Simulation summary

* WPt2Co (Cmcm): HSE06 hybrid DFT DOS near E<sub>F</sub> (about ±0.2 eV) 0.412 states/eV per atom, near-E<sub>F</sub> spin polarization -4.24 %, max. atomic spin moment m<sub>s</sub> 2.300 μ_B
* Na<sub>9</sub>AsTe<sub>3</sub> (Pm-3m): HSE06 hybrid DFT (remark: doubtful: it includes the strain energy of another functional's geometry) ΔH<sub>f</sub> -0.85 eV atom⁻¹
* ZrMoVN<sub>3</sub> (Imm2): r2SCAN meta-GGA calculated band gap 0.00 eV
* elemental bismuth-IV, ε_[010] = -3%, uniaxial: HSE06 hybrid DFT (remark: doubtful) elastic strain energy 3.763 meV/atom